## glassy InGaZnO4, O atom (bonded to 1 In, 1 Ga and 1 Zn; to 1 In, 1 Ga and 2 Zn without the defect; 3.62 Å from the defect) at interstitial H (charge -1; as a hydroxyl; nearest metals Zn at 2.4 Å, Ga at 2.5 Å, Ga at 2.5 Å, In at 2.7 Å and Zn at 3.2 Å)
HSE06 on r²SCAN geometries results
remark: such values missed their lab check; a learned potential made the glass; metals trap two of the electrons, and in HSE06 such forms are almost never as stable as charge +1; includes a lasting rearrangement of the glass
¹⁷O quadrupole coupling constant (C_Q): -3.21 MHz